Ga5Al2NAs6 [R3m]
functional: LDA
calculated band gap: 0.00 eV

Na3Li3TePo2 [Imm2]
functional: optB86b-vdW
calculated band gap: 1.83 eV

BeZn3S2Se2 [Pm]
functional: HSE06
calculated band gap: 2.90 eV

Sc2YGaN4 [C2/m]
functional: HISS
bulk modulus: 210 GPa

barium aluminum niobate [Fm-3m]
functional: r²SCAN
calculated band gap: 3.48 eV

NbSe3S8 [C2]
functional: HSE06+D3(BJ)
volume: 20.9 Å³/atom

Sr3GeO5 [P-43m], at 15 GPa
functional: PET-OMat-S (machine-learned potential)
volume: 14.9 Å³/atom

Mo2Co3Cu [R-3m]
functional: HSEsol
remark: doubtful: the cells may be in different spin or electronic states, so their differences needn't come from the stated change
volume: 12.3 Å³/atom